Simulation summary

a 6-atom Au cluster on α-cristobalite SiO2(101) with 4.9 single silanols per nm², lowest form found, unreacted with the surface
functional: PBEsol
remark: the same calculation in r2SCAN+rVV10 missed its lab check
energy gain per atom on clustering of isolated adatoms (positive if clustering is favorable): 1.93 eV
detachment energy of one atom to an isolated adatom: 3.07 eV
formation energy per atom relative to the bulk metal: 1.35 eV
binding energy per atom relative to free atoms (positive = bound): 2.38 eV
E_frag (4 + 2 atoms, fragments adsorbed): 1.93 eV
E_frag (3 + 3 atoms, fragments adsorbed): 3.53 eV